Calculated properties

Holes in Zr2TeS3 (C2/m) was studied in HSE06 + spin-orbit coupling, where its Seebeck coefficient at 300 K (doping 1e+18 per cm³) equals 444 μV/K, its Seebeck coefficient at 300 K (doping 1e+19 per cm³) equals 252 μV/K and its Seebeck coefficient at 300 K (doping 1e+20 per cm³) equals 87 μV/K. P-type conduction in triclinic C10H14CdN4O4 (P-1) was studied in r2SCAN + spin-orbit coupling, where its Seebeck coefficient at 300 K (doping 1e+18 per cm³) equals 713 μV/K, its Seebeck coefficient at 300 K (doping 1e+19 per cm³) equals 515 μV/K, its Seebeck coefficient at 300 K (doping 1e+20 per cm³) equals 315 μV/K and its Seebeck coefficient at 300 K (doping 1e+21 per cm³) equals 102 μV/K.